DFT results

PBEsol gives CoIn3 (No. 136) (uniaxially strained by +2.25% along [110]) a strain-induced change in total energy of 3.905 meV atom⁻¹ and a uniaxial tensile stress (negative in compression) of 2.757 GPa.
PBEsol gives stannite Cu2ZnGeSe4 (I-42m) (+0.75% biaxial strain in the (110) plane) a strain-induced change in total energy of 0.874 meV atom⁻¹ and an average in-plane normal stress (+ tensile, − compressive) of 0.880 GPa.